{"formula": "ordered Sn₀.₅Si₀.₅O₂", "sg": "C222₁", "xc": "GGA-PBE", "formation energy [eV per atom]": -2.00}
{"formula": "FePd₂Ni₄ (100) surface", "sg": "C2/m", "case": "4.2-Å-thick slab", "xc": "EAM (force field)", "surface energy [J/m²]": 1.85}
{"formula": "GeBi2Te4", "sg": "R3m", "case": "sheet, 1 layer", "xc": "rev-vdW-DF2", "remark": "doubtful", "electron affinity [eV]": 5.03}
{"formula": "CoNi₃Si₈", "sg": "C2/m", "case": "neutral missing silicon atom (site 2 of 4), 36-atom supercell", "xc": "LDA", "density of states within about 0.4 eV of the Fermi level [states/eV per atom]": 0.258}